When cubic Ge5C3 (space group P-43m) is calculated with MACE-MPA-0 (machine-learned potential), the longitudinal acoustic velocity (polycrystalline average) is 6.737 km/s, the v_t (polycrystal) is 3.252 km/s and the θ_D from elastic constants is 445.4 K. When cubic AlP is calculated with SevenNet-l3i5 (machine-learned potential), the longitudinal acoustic velocity (polycrystalline average) is 7.818 km/s, the v_t (polycrystal) is 4.236 km/s and the θ_D from elastic constants is 511.8 K. In experiments on AlP (F-43m), the Debye temperature is 687 K (300 K). We ran PET-MAD-S 1.6 (machine-learned potential) on monoclinic Al4InGaN6 (space group Cm) and found that its longitudinal acoustic velocity (polycrystalline average) is 8.582 km/s, its v_t (polycrystal) is 4.938 km/s and its θ_D from elastic constants is 727.2 K. When Mg2Cd2ZnHgTe6 (space group C2) is calculated with LDA, the longitudinal acoustic velocity (polycrystalline average) is 3.378 km/s, the v_t (polycrystal) is 1.635 km/s and the θ_D from elastic constants is 172.9 K. When zinc-blende InP (space group F-43m) is calculated with CHGNet 0.3.0 (machine-learned potential), the longitudinal acoustic velocity (polycrystalline average) is 3.783 km/s, the v_t (polycrystal) is 1.861 km/s and the θ_D from elastic constants is 208.9 K. As measured, it has a longitudinal speed of sound of 5.13 km/s (zincblende, 300 K), a transverse speed of sound of 3.1 km/s and a Debye temperature of 321 K (zincblende, 0 K). We ran EAM (force field) on cubic Ta2MoCo (space group Fm-3m) and found that its longitudinal acoustic velocity (polycrystalline average) is 4.207 km/s, its v_t (polycrystal) is 1.923 km/s and its θ_D from elastic constants is 257.1 K. When Al6SbAs4P (space group Cm) is calculated with PBEsol, the longitudinal acoustic velocity (polycrystalline average) is 5.741 km/s, the v_t (polycrystal) is 3.189 km/s and the θ_D from elastic constants is 370.0 K. We ran GFN1-xTB (tight binding) on cubic ordered CuI0.75Br0.25 (space group P-43m) and found that its longitudinal acoustic velocity (polycrystalline average) is 3.792 km/s, its v_t (polycrystal) is 1.785 km/s and its θ_D from elastic constants is 195.9 K.